Calculated properties

W(110), with half a layer of O in threefold hollows (2×1), adsorbed product of the step MeOH → OMe* + H* (MeOH dissociates at a bond to H), coverage 0.88 per nm² by r2SCAN on r2SCAN+rVV10 geometries (remark: the product may have lower forms) → work function after adsorption 4.63 eV
(2×2) phase of fcc-site O on Ir(111) at 1/4 ML coverage, reacted WOCl4 (split into Cl3OW (on Ir and O) and Cl (on Ir)), coverage 0.98 per nm² by r2SCAN on r2SCAN+rVV10 geometries (remark: other products may be lower) → work function after adsorption 5.80 eV